Computed values

gypsum (CaSO4·2H2O)
functional: r2SCAN+rVV10
average partial charge on calcium by Bader partitioning: 1.68 e
average partial charge on hydrogen by Bader partitioning: 0.63 e
average partial charge on sulfur by Bader partitioning: 4.09 e
average partial charge on oxygen by Bader partitioning: -1.38 e

NH4CH2NS2 (Cc, monoclinic)
functional: r2SCAN+rVV10
average partial charge on carbon by Bader partitioning: 0.15 e
average partial charge on hydrogen by Bader partitioning: 0.47 e
average partial charge on nitrogen by Bader partitioning: -1.23 e
average partial charge on sulfur by Bader partitioning: -0.26 e

LaMg2GeSi (I4mm, tetragonal)
functional: r2SCAN
average partial charge on lanthanum by Bader partitioning: 1.41 e
average partial charge on magnesium by Bader partitioning: 1.50 e
average partial charge on germanium by Bader partitioning: -2.20 e
average partial charge on silicon by Bader partitioning: -2.21 e

CuAg5 (Cm, monoclinic)
functional: r2SCAN
average partial charge on copper by Bader partitioning: 0.11 e
average partial charge on silver by Bader partitioning: -0.02 e

MoGeAs (C2/m, monoclinic)
functional: r2SCAN
average partial charge on molybdenum by Bader partitioning: 0.57 e
average partial charge on germanium by Bader partitioning: -0.27 e
average partial charge on arsenic by Bader partitioning: -0.30 e

LiCa2Ge3 (Pnnm)
functional: r2SCAN
average partial charge on lithium by Bader partitioning: 0.85 e
average partial charge on calcium by Bader partitioning: 1.38 e
average partial charge on germanium by Bader partitioning: -1.20 e

Rb2GeAs2 (Ibam, orthorhombic)
functional: r2SCAN+rVV10
average partial charge on rubidium by Bader partitioning: 0.76 e
average partial charge on germanium by Bader partitioning: 0.42 e
average partial charge on arsenic by Bader partitioning: -0.97 e

Y4Te3S (Cmmm)
functional: r2SCAN+rVV10
average partial charge on yttrium by Bader partitioning: 1.63 e
average partial charge on tellurium by Bader partitioning: -1.52 e
average partial charge on sulfur by Bader partitioning: -1.95 e

FeAl3 (Cmcm)
functional: r2SCAN
average partial charge on iron by Bader partitioning: -3.80 e
average partial charge on aluminum by Bader partitioning: 1.27 e

CaNi2(PO4)2 (R-3, rhombohedral)
functional: r2SCAN+U
average partial charge on calcium by Bader partitioning: 1.71 e
average partial charge on nickel by Bader partitioning: 1.39 e
average partial charge on phosphorus by Bader partitioning: 3.85 e
average partial charge on oxygen by Bader partitioning: -1.53 e

Ca2CrRuO6 (C2/m, monoclinic)
functional: r2SCAN+U
average partial charge on calcium by Bader partitioning: 1.61 e
average partial charge on chromium by Bader partitioning: 1.93 e
average partial charge on ruthenium by Bader partitioning: 2.09 e
average partial charge on oxygen by Bader partitioning: -1.21 e

RbMnNpS4 (P21/m, monoclinic)
functional: r2SCAN+rVV10
average partial charge on rubidium by Bader partitioning: 0.83 e
average partial charge on manganese by Bader partitioning: 1.17 e
average partial charge on neptunium by Bader partitioning: 1.97 e
average partial charge on sulfur by Bader partitioning: -0.99 e

Cs2Cu3SnF12 (R-3m, rhombohedral)
functional: r2SCAN+U
average partial charge on cesium by Bader partitioning: 0.95 e
average partial charge on copper by Bader partitioning: 1.45 e
average partial charge on tin by Bader partitioning: 2.82 e
average partial charge on fluorine by Bader partitioning: -0.76 e

Ni2AlP (P21/c, monoclinic)
functional: r2SCAN
average partial charge on nickel by Bader partitioning: -0.69 e
average partial charge on aluminum by Bader partitioning: 1.80 e
average partial charge on phosphorus by Bader partitioning: -0.42 e

SrPtSnSi2 (I4mm, tetragonal)
functional: r2SCAN
average partial charge on strontium by Bader partitioning: 1.40 e
average partial charge on platinum by Bader partitioning: -1.68 e
average partial charge on tin by Bader partitioning: -0.15 e
average partial charge on silicon by Bader partitioning: 0.21 e

CuZnAuF6 (C2/c)
functional: r2SCAN
average partial charge on copper by Bader partitioning: 1.40 e
average partial charge on zinc by Bader partitioning: 1.53 e
average partial charge on gold by Bader partitioning: 1.24 e
average partial charge on fluorine by Bader partitioning: -0.70 e

Ba7TeSe5 (Cmcm, orthorhombic)
functional: r2SCAN+rVV10
average partial charge on barium by Bader partitioning: 1.31 e
average partial charge on tellurium by Bader partitioning: -1.50 e
average partial charge on selenium by Bader partitioning: -1.49 e

Ag2BiAlS4 (Pmn21)
functional: r2SCAN
average partial charge on silver by Bader partitioning: 0.43 e
average partial charge on bismuth by Bader partitioning: 1.35 e
average partial charge on aluminum by Bader partitioning: 2.34 e
average partial charge on sulfur by Bader partitioning: -1.14 e

Pd2Pt3Cu (C2/c)
functional: r2SCAN
average partial charge on palladium by Bader partitioning: 0.05 e
average partial charge on platinum by Bader partitioning: -0.16 e
average partial charge on copper by Bader partitioning: 0.39 e

Ni5Pd (Cmmm, orthorhombic)
functional: r2SCAN
average partial charge on nickel by Bader partitioning: 0.08 e
average partial charge on palladium by Bader partitioning: -0.39 e

InGa6Al (Amm2, orthorhombic)
functional: r2SCAN
average partial charge on indium by Bader partitioning: 0.09 e
average partial charge on gallium by Bader partitioning: -0.12 e
average partial charge on aluminum by Bader partitioning: 0.60 e

Ag6(TeO6)(O2) (R-3, rhombohedral)
functional: r2SCAN
average partial charge on silver by Bader partitioning: 0.72 e
average partial charge on tellurium by Bader partitioning: 3.29 e
average partial charge on oxygen by Bader partitioning: -0.95 e

Sr2ScSb2 (Ibam, orthorhombic)
functional: r2SCAN+rVV10
average partial charge on strontium by Bader partitioning: 1.40 e
average partial charge on scandium by Bader partitioning: 1.27 e
average partial charge on antimony by Bader partitioning: -2.03 e

Na3CuO2 (Ibam)
functional: r2SCAN
average partial charge on sodium by Bader partitioning: 0.83 e
average partial charge on copper by Bader partitioning: 0.36 e
average partial charge on oxygen by Bader partitioning: -1.43 e